Calculated properties

Within ωB97M-V//ωB97X-D3(BJ) (ωB97X-V for some structures), the reactant complex of the gas-phase protolysis Ni(tmeda)Cl2 + HN(CH3)2 → Ni(N(CH3)2)(tmeda)Cl + HCl (triplet; tmeda: tetramethylethylenediamine) (remark: not checked against measurements) is found to have an enthalpy at 298 K relative to the separated reactants of -79.7 kJ/mol.
A Ga atom (bonded to 4 O; to 5 O without the defect; 2.23 Å from the defect) at an O vacancy (charge +2; the missing O was bonded to 3 Ga; nearest metals Ga at 1.6 Å, Ga at 2.2 Å, Ga at 2.6 Å, Ga at 3.3 Å and Ga at 3.4 Å) in a-GaZnO (Ga:Zn = 5:1) was studied in r²SCAN (remark: such values missed their lab check; a learned potential made the glass; includes a lasting rearrangement of the glass), where its quadrupole coupling C_Q of ⁷¹Ga equals -19.4 MHz and its field-gradient asymmetry η equals 0.67.
the reaction SiH3Cl* → SiH3* + Cl* on Ni/Si-terminated NiSi(111) precovered with 8.6 CO per nm² (1.16 nm² cell) was studied in harmonic transition-state theory on r2SCAN+rVV10//rev-vdW-DF2 (remark: the same calculation in rev-vdW-DF2 missed its lab check on clean surfaces' barriers; the barrier may be too high, as the path starts above the reactants' lowest state; the surface itself rearranges; the layer rearranges into a higher form than its reference, and a lower one may exist), where its log10 of the reaction probability per collision from the gas (300 °C, if the layer doesn't block it) equals -20.6.
Within r²SCAN, a single interstitial La atom in a-SnO₂ (q = +3, midgap Fermi level, mean over the most stable site in each supercell) (remark: not checked against measurements; a learned potential made the glass) is found to have a solution energy (against bulk La) of -9.80 eV and a solution energy (against a free La atom) of -13.73 eV.
Within PBE0-D3(BJ)//ωB97X-D3(BJ), the product complex of the gas-phase abstraction Ti(CH3)2Cp2 + O → Ti(CH2)(CH3)Cp2 + OH (on the triplet surface) (remark: not checked against measurements) is found to have an enthalpy at 298 K relative to the separated reactants of -53.6 kJ/mol.
Pca2₁ Hf₀.₂₅Zr₀.₇₅O₂ with 12.5% La on cation sites, compensated by vacancies on 3.12% of O sites (σ = 0, single SQS configuration, Zr₂₁Hf₇La₄O₆₂) was studied in LDA (remark: not checked against measurements; the polar phase is strongly distorted), where its mean optical permittivity equals 5.31.
Ti replacing La in hexagonal lanthanum(III) oxide (No. 164) (charge +2, spin 1/2, about Cs symmetry, nucleus: O with 5 La at 2.67 to 2.81 Å and 4 O at 2.96 to 2.97 Å, with the most spin) was studied in HSE06, where its net p spin on the atom (in its PAW sphere) equals 0.695 electrons.
Within ωB97M-V/SMD//B3LYP-D4 with 12 explicit outer waters plus a DLPNO-CCSD(T) correction found without them, the ionization of [Co(H₃SiO₄)(H₂O)₅]²⁺ in water to H⁺ and the conjugate base [Co(H₃SiO₄)(OH)(H₂O)₄]⁺ (ligand, in any protonation state: silicate) (remark: the same calculation in ωB97M-V/SMD missed its lab check; the method's mean absolute error on like measurements is 1.9 log units) is found to have a pKa at 25 °C of 3.9.